* orthorhombic ordered GaAs0.5Sb0.5 [Pmc2_1]: GGA-PBE volume 26.8 Å³/atom
* hexagonal BiTeCl [P6_3mc]: revPBE+D3(BJ) volume 31.6 Å³/atom